Computed values

BaGaGeSb3 (space group P2_1/m, no. 11) / MS2 (remark: doubtful: it includes the strain energy of another functional's geometry) / formation energy: -0.28 eV/atom
Ti5O9 (space group P-1) / DFT (PBEsol) (remark: doubtful) / formation energy: -3.09 eV/atom [experiment: formation enthalpy = -4319.5 kJ/mol (298 K)]
InGa5Al4P6Sb4 (space group C2) / HSE06 hybrid DFT / formation energy: -0.38 eV/atom
ordered Mg0.25Cd0.75S0.25Te0.75 (space group R3m, no. 160) / r2SCAN+SOC (remark: doubtful: it includes the strain energy of another functional's geometry) / formation energy: -0.71 eV/atom
ordered W0.5Mo0.5S2 (space group Pc, no. 7), 2D sheet, 1 layer / MS-PBEl (remark: doubtful: it includes the strain energy of another functional's geometry) / formation energy: -0.77 eV/atom
Hf4TaNb2C7 (space group Cm, no. 8) / PET-MAD-S 1.6 (machine-learned potential) / formation energy: -0.97 eV/atom
Ag2Cu3AuI8 (space group C2, no. 5) / r2SCAN meta-GGA / formation energy: -0.34 eV/atom
Sc6Pd4CuAg (space group I4/mmm, no. 139) / TM (remark: doubtful: it includes the strain energy of another functional's geometry) / formation energy: -0.61 eV/atom
LaY5As6 (space group C2/m, no. 12) / optB88-vdW (remark: doubtful: it includes the strain energy of another functional's geometry) / formation energy: -1.65 eV/atom
Ru6Pt (space group C2/m, no. 12) / vdW-DF3-opt2 (remark: doubtful: it includes the strain energy of another functional's geometry) / formation energy: 0.08 eV/atom
La2Pd6B (space group R-3m, no. 166) / SevenNet-0 (machine-learned potential) (remark: doubtful: it relaxed to a cell whose proportions differ from the given one's by over 8%) / formation energy: -0.76 eV/atom
Ta2MoCo9 (space group P-3m1, no. 164) / MACE-MPA-0 (machine-learned potential) / formation energy: -0.16 eV/atom
Cs3Rb2AuBi2 (space group R-3m, no. 166) / r2SCAN meta-GGA / formation energy: -0.55 eV/atom
Au6In2Sn (space group C2/m, no. 12) / vdW-DF3-opt1 / formation energy: -0.12 eV/atom
Sr4PoS3 (space group Pm-3m) / SG4 (remark: doubtful: it includes the strain energy of another functional's geometry) / formation energy: -1.79 eV/atom
CaNi2SiAs (space group I4mm) / r2SCAN+rVV10 (remark: doubtful: it includes the strain energy of another functional's geometry) / formation energy: -0.72 eV/atom
MnFe2C (space group P2_1/c, no. 14) / r2SCAN meta-GGA (remark: doubtful: it includes the strain energy of another functional's geometry) / formation energy: 0.25 eV/atom
Cu3Pd3In2SnSb (space group Pm) / MACE-MPA-0 (machine-learned potential) / formation energy: -0.21 eV/atom
Y3NiGa3Si2 (space group P-62m, no. 189) / r2SCAN+rVV10 / formation energy: -0.76 eV/atom
MgZnCdS2Se (space group Cc, no. 9) / DFT-LDA (remark: doubtful: it includes the strain energy of another functional's geometry) / formation energy: -0.94 eV/atom
La4RuAu3 (space group Pmm2, no. 25) / DFT (PBEsol) / formation energy: -0.63 eV/atom
La3NbO7 (space group C222_1, no. 20) / DFT-LDA (remark: doubtful: it includes the strain energy of another functional's geometry) / formation energy: -3.63 eV/atom
ScTi2Fe3 (space group P4/mmm, no. 123) / HSE06 hybrid DFT (remark: doubtful: it includes the strain energy of another functional's geometry) / formation energy: 0.13 eV/atom
Cr4ZnC2P (space group P-6m2, no. 187) / DFT (PBEsol) / formation energy: -0.20 eV/atom
Ta4Mo3 (space group C2/m, no. 12) / vdW-DF3-opt1 (remark: doubtful: it includes the strain energy of another functional's geometry) / formation energy: -0.17 eV/atom
diphosphorus trisulfide (space group Pnma, no. 62) / r2SCAN+D4 (remark: doubtful: it includes the strain energy of another functional's geometry) / formation energy: -0.09 eV/atom [experiment: P2S3 (phase not stated): formation enthalpy = -80 kJ/mol]
CsFeI3 (space group C2/m, no. 12) / DFT (PBEsol) / formation energy: -0.89 eV/atom
ZrNb3Ti2Ge4 (space group Amm2, no. 38) / SevenNet-0 (machine-learned potential) / formation energy: -0.61 eV/atom
ordered KI0.25Cl0.75 (space group Pm-3m, no. 221) / DFT-LDA / formation energy: -1.99 eV/atom
Mg2AgGaS4 (space group I-42m, no. 121) / DFT-LDA (remark: doubtful: it includes the strain energy of another functional's geometry) / formation energy: -1.06 eV/atom
Zr6CuTe2 (space group P-62m, no. 189) / HSE06 hybrid DFT (remark: doubtful: it includes the strain energy of another functional's geometry) / formation energy: -0.61 eV/atom
ordered AlP0.2Sb0.6As0.2 (space group Cm, no. 8) / SCAN (remark: doubtful: it includes the strain energy of another functional's geometry) / formation energy: -0.36 eV/atom